Task: estimate the PBEsol+DMFT result for a neutral Nb vacancy (VNb) in NbCrPt<sub>6</sub> (space group #123) (32-site supercell).
Answer: maximum long-time d-shell magnetic moment in the paramagnetic phase 3.942 μ_B and largest instantaneous d-shell moment m<sub>inst</sub> 4.096 μ_B

Task: estimate the DFT (PBEsol) result for Y<sub>2</sub>ZrRh<sub>3</sub> (space group #164).
Answer: elastic tensor component C<sub>33</sub> 171.7 GPa, elastic tensor component C<sub>44</sub> 32.78 GPa, ν<sub>VRH</sub> 0.382, isotropic aggregate V<sub>P</sub> 4.587 km s⁻¹, speed of sound (shear waves, polycrystal) 2.006 km s⁻¹ and Θ<sub>D</sub> (elastic) 254.3 K

Q: What does DFT (r2SCAN) give for Au<sub>2</sub>AgIn<sub>2</sub> (space group #59)?
A: The enthalpy of formation is -0.19 eV per atom.

Q: What does r²SCAN+SOC give for a neutral Ta vacancy (VTa) in ordered Ta<sub>0.4</sub>Nb<sub>0.6</sub>Ru (space group #10) (30-atom supercell, referenced to the pure elements) (remark: doubtful: it includes the strain energy of another functional's geometry)?
A: The defect formation enthalpy ΔH<sub>f</sub> is 3.40 eV.

Q: What does MGGAC give for CuGaAl (space group #129)?
A: The near-Fermi-level density of states (DOS, window half-width ≈ 0.4 eV) is 0.263 states/eV per atom.

Q: What does DFT (PBEsol) give for GdCuO<sub>2</sub> (11-20) (space group #166) (slab thickness = 3.6 Å)?
A: The net magnetic moment μ is 1.75 Bohr magnetons per atom.

Task: estimate the DFT (r2SCAN) result for Nb<sub>3</sub>WC<sub>4</sub> (11-20) (space group #166) (slab thickness = 6.3 Å).
Answer: mean NN distance 2.083 angstrom, distance between the top and bottom atomic planes of the slab 4.746 angstrom and minimum nearest-neighbour distance 1.998 angstrom

Task: estimate the hybrid DFT (HSE06) result for Ga<sub>2</sub>Al<sub>2</sub>NP<sub>3</sub> (space group #156).
Answer: calculated maximum gap around the Fermi energy 0.946 eV and calculated HOMO-LUMO energy gap ΔE<sub>HL</sub> 0.946 eV

Q: What does HISS+SOC give for RuRh<sub>2</sub>Pt (100) (space group #139) (slab thickness = 7.6 Å)?
A: The near-Fermi-level density of states (DOS, window half-width ≈ 0.2 eV) is 0.877 states/eV per atom.

Task: estimate the hybrid DFT (HSE06) result for CoAuAgSn<sub>2</sub> (space group #156) (remark: doubtful: it includes the strain energy of another functional's geometry).
Answer: enthalpy of formation 0.14 eV per atom

Q: What does DFT (r2SCAN) give for Hf<sub>2</sub>InN (space group #160)?
A: The near-Fermi-level density of states (DOS, window half-width ≈ 0.2 eV) is 0.356 states/eV per atom and the avg. Fermi velocity v<sub>F</sub> is 5.053 10⁵ m/s.

Task: estimate the r²SCAN+rVV10 result for Sc<sub>4</sub>AsSe<sub>4</sub> (110) (space group #87) (slab thickness = 12.0 Å).
Answer: calculated band gap 0.00 eV

Q: What does r²SCAN+D3(BJ) give for the (11-20) facet of Ca<sub>2</sub>NCl (calcium nitride chloride) (space group #194) (slab thickness = 7.2 Å) (remark: doubtful: it includes the strain energy of another functional's geometry)?
A: The surface energy σ is 1.15 J m⁻².

Task: estimate the optB88-vdW result for Hf substituting for Ta in Ta2V2C3 (space group P-1) (1 in 10) (remark: doubtful: it includes the strain energy of another functional's geometry).
Answer: energy of substitution -0.69 eV

Q: What does DFT (r2SCAN) give for Li2O (space group Pnma)?
A: The calculated minimum direct band gap is 6.577 eV.

Task: estimate the DFT (PBEsol) result for ScHfGe<sub>4</sub> (110) (space group #38) (slab thickness = 8.0 Å).
Answer: near-Fermi-level density of states (DOS, window half-width ≈ 0.2 eV) 0.485 states/eV per atom